First-principles data

[DFT-r2SCAN] δ-Ni2Al3 (P-3m1), (11-20) surface, no spin: work function φ = 4.80 eV
[DD-r2SCANH with spin-orbit coupling] K2Cu2GeS4 (I222): theoretical energy band gap = 2.77 eV [expt.: K2Cu2GeS4 (monoclinic): band gap 2.3 eV (single crystal)]